First-principles data

Compound, Space group, Theory, Result
BaCa2LaPd, P4/mmm, DFT-r2SCAN, volume 39.6 Å³/atom
Ti4AgZn5, P4/mmm, DFT-r2SCAN, field gradient Vzz (Ag) 2.48 ×10²¹ V/m²; field gradient's asymmetry (Ag) 0.00